First-principles data

| Crystal | Space group | Theory | Remark | Energy of mixing from LuGaO3 and ScGaO3 in the P63/mmc structure [meV/atom] |
|---|---|---|---|---|
| trigonal LuScGa2O6 | P-3m1, No. 164 | PW91 | doubtful: it includes the strain energy of another functional's geometry | 9.168 |